Calculated properties

NiTi2O5 (Cmcm), (001) surface, 14.8 Å film by HSE => surface energy 1.26 J/m2